First-principles data

At the DFT-r2SCAN level, an O atom (bonded to 2 In, 1 Ga and 1 Zn; 2.99 Å from the defect) at interstitial H (charge +1; as a hydroxyl; nearest metals Ga at 2.4 Å, Ga at 2.5 Å, Zn at 2.7 Å, Ga at 3.0 Å and Ga at 3.1 Å) in amorphous-phase InGaZnO₄ (remark: such values missed their lab check; a learned potential made the glass) shows a quadrupole coupling C_Q of ¹⁷O of -3.44 MHz and a field-gradient asymmetry η of 0.37.